r2SCAN+rVV10 gives a (110) slab of barium vanadium oxide Ba₂V₂O₇ [C2/m] (12.3 Å film) (remark: doubtful: the cells may differ in a second way, such as a distortion that only some of them made, so their differences needn't come from the stated change) a surface energy of 0.48 J/m2.
LDA gives the (11-20) surface of CoWP2 [P63/mmc] (4.9 Å film) a surface energy of 2.72 J/m2.
r2SCAN+SOC predicts that Y8SiAs4S3 [R-3m] has a density of states within about 0.4 eV of the Fermi level of 0.224 states/eV per atom.
GGA-PBEsol predicts that a (100) slab of potassium gold oxide KAuO₂ [Cmcm] (6.5 Å film) has a surface energy of 0.22 J/m2.
r2SCAN+SOC predicts that Pd-site Li (LiPd) in LaPt₄Pd intermetallic [P-6m2] (1 in 6) has a density of states within about 0.4 eV of the Fermi level of 0.623 states/eV per atom.
r2SCAN+rVV10 predicts that a 2D form of TaMoS₃Te [P2/m] (2 layers) has a cleavage energy of 0.45 J/m2.
GGA-PBEsol predicts that the (010) surface of HgZnS2 [Cm] (3.9 Å film) has a surface energy of 0.28 J/m2.
PET-OMat-S (machine-learned potential) predicts that MgSc₄PtCu₂ intermetallic [R-3m] has an elastic constant C44 of 25.11 GPa, a Poisson's ratio (Hill average) of 0.325, a longitudinal speed of sound in a polycrystal of 4.564 km/s, a transverse speed of sound in a polycrystal of 2.322 km/s and an elastic Debye temperature of 291.7 K.
HSE gives a neutral Sn monovacancy (VSn) in SnGe₁₄C [P3m1] (64-atom cell) a density of states within about 0.4 eV of the Fermi level of 0.139 states/eV per atom.
r²SCAN predicts that As-site Si (SiAs) (site 2 of 4) in Ga₈N₃As₄Sb [P3m1] (25% Si) has a lattice constant a of 3.700 Å, a lattice constant c of 25.14 Å, a mean distance from the doped site to its 4 nearest neighbours of 2.352 Å and a change in volume per atom of -1.550 %.
r²SCAN predicts that CuGa₄ intermetallic [P3₁21] has a volume of 16.7 Å³/atom.
HSE gives the (010) surface of MgZn2Se2Te [Cm] (4.2 Å film) a mean distance to the nearest neighbour of 2.442 Å, a distance between the film's outermost nuclei of 3.019 Å and a shortest distance between two atoms of 2.380 Å.